crystal & case & theory & remark & net Ru deposition per ALD cycle at 100 °C [atoms/nm²] & net Ru deposition per ALD cycle at 200 °C [atoms/nm²] \\
\hline
thermal ALD of Ru on Ru(0001) from Ru(CH2CHCH2)2(cod), then HI, then H2 & doses: 10 Pa for 2 s then 100 Pa for 10 s then 100 Pa for 10 s, with 5 s purges, cod: 1,5-cyclooctadiene & a mean-field microkinetic model on r2SCAN+rVV10//rev-vdW-DF2 (worse than guessing on published processes) & this model missed its lab check; the model has no sink for the precursor's carbon, so any that stays limits growth; no growth of Ru, with solid C favoured; that may be false, as this functional puts deposition too far uphill & 0.00 & 0.00 \\